At the r²SCAN level, Hf5Sn2B8 (P-6m2) shows an elongation of the equilibrium shape of 1, a flatness of the equilibrium shape of 5.27, a share of the equilibrium shape on its main form of face of 70 %, a mean surface energy of the equilibrium shape of 1.06 J/m², a formation energy of a 5 nm particle of -0.720 eV per atom and a sphericity of the equilibrium shape of 0.61.

At the r²SCAN level, TiSnO$_{4}$ (Cmmm, #65) shows an elongation of the equilibrium shape of 1.16, a flatness of the equilibrium shape of 1.21, a share of the equilibrium shape on its main form of face of 37 %, a mean surface energy of the equilibrium shape of 1.29 J/m², a formation energy of a 5 nm particle of -2.455 eV per atom and a sphericity of the equilibrium shape of 0.93.

According to r2SCAN+rVV10, PbS$_{2}$ (I4/mcm, #140) has an elongation of the equilibrium shape of 1, a flatness of the equilibrium shape of 1.21, a share of the equilibrium shape on its main form of face of 66 %, a mean surface energy of the equilibrium shape of 0.45 J/m², a formation energy of a 5 nm particle of -0.336 eV per atom and a sphericity of the equilibrium shape of 0.93.

According to r2SCAN+rVV10, Na$_{2}$Si$_{7}$As$_{6}$ (P2$_{1}$/m, #11) has an elongation of the equilibrium shape of 2.11, a flatness of the equilibrium shape of 1.86, a share of the equilibrium shape on its main form of face of 56 %, a mean surface energy of the equilibrium shape of 0.44 J/m², a formation energy of a 5 nm particle of -0.124 eV per atom and a sphericity of the equilibrium shape of 0.72.

According to r2SCAN+rVV10, Hg4Te3S (P-4m2) (remark: with most of the surface rearranged) has an elongation of the equilibrium shape of 1.15, a flatness of the equilibrium shape of 1, a share of the equilibrium shape on its main form of face of 56 %, a mean surface energy of the equilibrium shape of 0.22 J/m² and a formation energy of a 5 nm particle of -0.089 eV per atom.

At the r2SCAN+rVV10 level, SrPdCu (Imma, #74) shows an elongation of the equilibrium shape of 1.05, a flatness of the equilibrium shape of 1.01, a share of the equilibrium shape on its main form of face of 18 %, a mean surface energy of the equilibrium shape of 0.96 J/m², a formation energy of a 5 nm particle of -0.213 eV per atom and a sphericity of the equilibrium shape of 0.97.

According to r²SCAN, Y2Hf2Mo7O28 (C2/c) has an elongation of the equilibrium shape of 1.13, a share of the equilibrium shape on its main form of face of 22 %, a mean surface energy of the equilibrium shape of 0.61 J/m², a formation energy of a 5 nm particle of -2.551 eV per atom and a sphericity of the equilibrium shape of 0.93.

At the r2SCAN+rVV10 level, Ga$_{7}$AlP$_{8}$ (F$\bar{4}$3m, #216) shows an elongation of the equilibrium shape of 1, a flatness of the equilibrium shape of 1, a share of the equilibrium shape on its main form of face of 96 %, a mean surface energy of the equilibrium shape of 1.09 J/m², a formation energy of a 5 nm particle of -0.361 eV per atom and a sphericity of the equilibrium shape of 0.91.

According to r²SCAN, Cs$_{3}$Ti$_{8}$O$_{16}$ (C2/m, #12) (remark: with most of the surface rearranged) has an elongation of the equilibrium shape of 1.33, a flatness of the equilibrium shape of 2.15, a share of the equilibrium shape on its main form of face of 45 %, a mean surface energy of the equilibrium shape of 0.54 J/m², a formation energy of a 5 nm particle of -3.016 eV per atom and a sphericity of the equilibrium shape of 0.78.

According to r²SCAN, Hf$_{3}$TiN$_{2}$ (Amm2, #38) has an elongation of the equilibrium shape of 1.03, a flatness of the equilibrium shape of 1.02, a share of the equilibrium shape on its main form of face of 27 %, a mean surface energy of the equilibrium shape of 2.24 J/m², a formation energy of a 5 nm particle of -1.093 eV per atom and a sphericity of the equilibrium shape of 0.94.

According to r²SCAN, BaTb2O4 (P21/m) has an elongation of the equilibrium shape of 1.06, a flatness of the equilibrium shape of 1.75, a share of the equilibrium shape on its main form of face of 44 %, a mean surface energy of the equilibrium shape of 0.98 J/m² and a formation energy of a 5 nm particle of -3.426 eV per atom.

At the r²SCAN level, V6O13 (C2/m) shows an elongation of the equilibrium shape of 1.16, a flatness of the equilibrium shape of 1.88, a share of the equilibrium shape on its main form of face of 50 %, a mean surface energy of the equilibrium shape of 0.63 J/m², a formation energy of a 5 nm particle of -2.523 eV per atom and a sphericity of the equilibrium shape of 0.79.

At the r²SCAN level, Hf$_{5}$TiN$_{5}$ (C2/m, #12) shows an elongation of the equilibrium shape of 1.01, a flatness of the equilibrium shape of 1.03, a share of the equilibrium shape on its main form of face of 33 %, a mean surface energy of the equilibrium shape of 1.68 J/m², a formation energy of a 5 nm particle of -1.533 eV per atom and a sphericity of the equilibrium shape of 0.82.

According to r²SCAN, Pr$_{2}$CuO$_{4}$ (Cmce, #64) has an elongation of the equilibrium shape of 1.17, a flatness of the equilibrium shape of 1.11, a mean surface energy of the equilibrium shape of 1.16 J/m² and a formation energy of a 5 nm particle of -2.625 eV per atom.

At the r²SCAN level, La$_{5}$Ir$_{2}$O$_{12}$ (C2/m, #12) shows an elongation of the equilibrium shape of 1.09, a flatness of the equilibrium shape of 1.3, a share of the equilibrium shape on its main form of face of 45 %, a mean surface energy of the equilibrium shape of 0.99 J/m², a formation energy of a 5 nm particle of -2.682 eV per atom and a sphericity of the equilibrium shape of 0.90.

At the r2SCAN+rVV10 level, Na$_{5}$Al$_{32}$Ge$_{4}$ (P4mm, #99) shows an elongation of the equilibrium shape of 1, a flatness of the equilibrium shape of 4.33, a share of the equilibrium shape on its main form of face of 70 %, a mean surface energy of the equilibrium shape of 0.45 J/m², a formation energy of a 5 nm particle of 0.042 eV per atom and a sphericity of the equilibrium shape of 0.65.